First-principles data

When a surface Ir atom (bonded to H and 9 Ir; 0.1 Å above the adsorbate-free surface's top heavy atom) beside the adsorbed product of the step N2H4 → NHNH2* + H* (N2H4 dissociates at a bond to H) on clean Ir(111) surface (coverage 0.98 × 10¹⁴ cm⁻²) is calculated with r²SCAN on r²SCAN+rVV10 geometries (remark: the product may have lower forms), the ground-state partial charge on Ir from Bader analysis is -0.02 e and the final-state Bader charge of Ir, including the core-hole charge is -0.20 e.